Computed values

rev-vdW-DF2 gives the reaction Ta(CH3NCH2)(N(CH3)2)* → Ta(N(CH3)2)* + CH3NCH2* on Al-terminated Al3Ta(110) (remark: this method missed its lab check; a much lower path may exist) an ETS − EIS, with the adsorbed reactant as initial state of 1.94 eV. r2SCAN+SOC gives monoclinic La₃RuI₃ in P2₁/m (r2SCAN structure, axes b < a < c) (remark: without dispersion, so weakly bound layers or chains may lie too far apart; its Fermi surface is small, so slight doping could change this greatly; it has a gap, or nearly one, in some functional, so may be no metal) a resistivity × mean free path (constant MFP, based on direction-averaged conductivity) of 226 ×10⁻¹⁶ Ω m². optB88-vdW//rev-vdW-DF2 predicts that the reaction Ni(CH3CH(CH3)NC(CH2)NCH(CH3)CH3)(iPr-amd)* → Ni(iPr-amd)* + CH3CH(CH3)NC(CH2)NCH(CH3)CH3* on Si-terminated NiSi2(111) (iPr-amd: N,N'-diisopropylacetamidinate) (remark: the same calculation in rev-vdW-DF2 missed its lab check; close to its periodic image, so may depend on the cell's size) has an ETS − EIS, with the adsorbed reactant as initial state of 0.17 eV. LAK on r2SCAN geometries predicts that an In atom (bonded to 5 O; 3.17 Å from the defect) at an O vacancy holding two H (charge 0; as two H on metals; the missing O was bonded to 1 In, 1 Ga and 1 Zn; nearest metals Zn at 2.1 Å, In at 2.1 Å, Zn at 2.7 Å, Ga at 3.0 Å and Ga at 3.1 Å) in melt-quenched amorphous InGaZnO₄ (quench rate 3 K/ps) (remark: such values missed their lab check, which had only other elements; a learned potential made the glass) has a C_Q(¹¹⁵In) of 280 MHz.